DFT results

Crystal & Space group & Functional & Ferromagnetic stabilization energy relative to the lowest competing magnetic order [meV per magnetic atom] \\
\hline
trigonal WMo$_{2}$O$_{6}$ & P$\bar{3}$1m, trigonal & r2SCAN+U & -377.1 \\
MnRuAl3 & I4mm & r2SCAN & -13 \\
triclinic Ca$_{8}$Cr$_{3}$IrV$_{4}$O$_{24}$ & P$\bar{1}$, triclinic & r2SCAN+U & -20 \\
tetragonal La$_{2}$NiSe$_{2}$S$_{2}$ & I4/mmm, tetragonal & r2SCAN & -136.5 \\